DFT results

compound & space group & system & method & remark & result \\
\hline
reaction Al(C2H5)(Cp)* → Al(C2H5)* + (Cp)* on Al/Co-terminated CoAl(110) & - & - & optB88-vdW//rev-vdW-DF2 & this method puts whole depositions too far uphill & Δ$_r$E for separately adsorbed species 0.15 eV \\
gas-phase ion-pair formation e⁻ + GeH3(SiMe3) → GeH3⁻ + SiMe3⁺ + e⁻ & - & - & B2GP-PLYP-D3(BJ)//ωB97X-D3(BJ) & not checked against measurements & E$_{th}$ (thermochemical, 0 K) 7.90 eV \\
single gas-phase pair of neutral Sb and Pb atoms & - & lowest-lying state found, measured from the free-atom dissociation limit & scalar-relativistic CCSD(T) & not checked against measurements; lacks spin-orbit coupling, which matters here & energy relative to the separated atoms at R = 2 Å 3.109 eV; energy relative to the separated atoms at R = 2.2 Å -0.185 eV; energy relative to the separated atoms at R = 2.4 Å -1.534 eV \\
CH$_3$NH(ads) → CH$_3$N(ads) + H(ads) on IrAl(110) with mixed Al/Ir termination & - & - & harmonic transition-state theory on r²SCAN+rVV10//rev-vdW-DF2 & the same calculation in rev-vdW-DF2 missed its lab check on barriers & log10 of the forward rate constant in s⁻¹ at 200 °C 6.0; log10 of the forward rate constant in s⁻¹ at 300 °C 7.4; log10 of the forward rate constant in s⁻¹ at 400 °C 8.3; log₁₀(k_−1/s⁻¹), reverse step, per site with θ = 1 for each reacting adsorbate, T = 300 °C 2.4 \\
SiI(CH$_3$)$_3$* on Cu(111) & - & - & RPBE//rev-vdW-DF2 & the same calculation in rev-vdW-DF2 missed its lab check & adsorption energy, with more negative values meaning stronger binding 0.25 eV; E$_f$ (vs. CH$_4$(g), SiH$_4$(g), HI(g), H$_2$(g)) 0.46 eV \\
HfZrO$_4$ & P2$_1$ & $\mathrm{As_{Zr}}$, ordered phase of the alloy & HSE06 & - & r$_{min}$(As–O), charge state q = +1 1.80 Å; As dopant offset from the lattice site at q = +1 0.28 Å; r$_{min}$(As–O), charge state q = -1 1.83 Å; As dopant offset from the lattice site at q = -1 0.40 Å \\
diamond cubic Si & Fd$\bar{3}$m & $\mathrm{Zr_{i}}$, charge 0, spin 1, about C3v symmetry, nucleus: Si with 4 Si at 2.31 to 2.49 Å and 1 Zr at 2.48 Å, 2.48 Å from the atom with the most spin & r²SCAN on HSE06 geometries & the ground state is unsure; not fully relaxed; the isotropic part lacks core polarization & isotropic HFCC of ²⁹Si 12.3 MHz; ²⁹Si dipolar hyperfine coupling T (A∥ = a$_{iso}$ + 2T) -0.39 MHz \\
gaseous Se(OH)(OiPr) & - & name: hydroxo(isopropoxo)selenium & ωB97X-D3(BJ) & - & zero-point energy 3.083 eV \\